First-principles data

Task: estimate the r2SCAN meta-GGA result for NaAg6Al6 [Immm].
Answer: mean screening shift of Al 2p3/2 0.02 eV

Q: What does r2SCAN meta-GGA give for orthorhombic AlGa₂Y₆ [Immm] (element: Al)?
A: The mean screening shift of Al 2p3/2 is -0.01 eV.